Calculations on hexagonal close-packed rhenium with vdW-DF3-opt2 yield a bulk modulus of 379 GPa. Measurements on it find a bulk modulus of 372 GPa (hcp).
Calculations on Na2CdSnS4 [C2] (on the r2SCAN+rVV10 structure) with r2SCAN0 yield a theoretical direct gap Eg^dir of 3.92 eV.
With B3LYP, we obtain for L12 FePd3 [Pm-3m, No. 221] a cell volume per atom of 15.2 A^3/atom.
With optB88-vdW, we obtain for FeOCl [Pmmn] a C33 of 35.0 GPa, a C44 of 12.6 GPa and a C66 of 46.5 GPa.